Computed values

1. NiInF₆ (R-3), ferromagnetic: DFT (PBEsol) lattice constant a 5.056 Å, lattice constant c 13.63 Å, density 4.745 g/cm³, mean distance to the nearest neighbour 1.891 Å
2. Zn₃Au (Pmm2): AM05 energy of formation -0.1 eV per atom [experimental value: Zn3Au (Pm-3n): formation enthalpy = -93.8 kJ/mol (298 K)]